At the r2SCAN+rVV10 level, a (103)-oriented Pb2InI5 surface in No. 140 shows a γ_surf of 0.22 J m⁻².
According to r²SCAN, a (114)-oriented Pd4AlSi surface in No. 62 has a γ_surf of 1.50 J m⁻².
According to r2SCAN+rVV10, a (11-23)-oriented alpha-alumina surface has a γ_surf of 2.40 J m⁻². Experiment gives Al2O3 (R-3c) a mean surface energy of 1 J/m² (from equilibrium with liquid nickel, sessile drop).
At the r2SCAN+rVV10 level, a (10-17)-oriented YInTe3 surface in No. 160 (remark: may be polar) shows a γ_surf of 0.53 J m⁻².
At the r²SCAN level, the (001) surface of Ag8CuHg4Ge3O16 in P1 (remark: perhaps lowered by a distortion) shows a γ_surf of 0.43 J m⁻².
At the r²SCAN level, the (001) surface of LuTiTaO6 in P21/c shows a γ_surf of 1.24 J m⁻².
At the r²SCAN level, a (211)-oriented Zn3Mn9O16 surface in No. 115 (remark: may be polar) shows a γ_surf of 1.27 J m⁻².
At the r2SCAN+U level, a (101)-oriented Ni2GaO2(BO3) ludwigite surface shows a γ_surf of 1.38 J m⁻².